First-principles data

Crystal & Space group & System & Method & Result \\
\hline
MoFe2AuN & P4/mmm, No. 123 & - & PBEsol+SOC & density of states within about 0.2 eV of the Fermi level 0.950 states/eV per atom; largest spin moment on one atom 2.382 μB; largest orbital moment on one atom, in size 0.078 μB \\
Co4CuSe8 & F-43m & - & PET-OMat-S (machine-learned potential) & longitudinal speed of sound in a polycrystal 3.540 km/s; transverse speed of sound in a polycrystal 1.643 km/s; elastic Debye temperature 206.6 K \\
germanium carbide (GeC) & P-6m2, No. 187 & - & DFT-r2SCAN & formation energy 1.65 eV/atom \\
HfSn2PtS8 & P3m1 & +1.2% biaxial strain in the (0001) plane & rev-vdW-DF2 & onset of strong absorption (10 per μm) 1.712 eV; reflectance at 589 nm 37.97 %; refractive index at 589 nm 3.844; extinction coefficient at 589 nm 1.151; refractive index at 193 nm 2.439; extinction coefficient at 193 nm 2.195 \\